Calculated properties

1. wurtzite GaN in P63mc, Pt on Ga's site, charge +2, spin 1/2, about Cs symmetry, nucleus: Ga with 4 N at 1.93 to 2.02 Å, 3.27 Å from the atom with the most spin, mean of 2 alike: PBEsol on HSE06 geometries (remark: the isotropic part lacks core polarization) Fermi contact term for ⁶⁹Ga 18.8 MHz, dipolar hyperfine coupling T(⁶⁹Ga) (A∥ = A<sub>iso</sub> + 2T) 3.18 MHz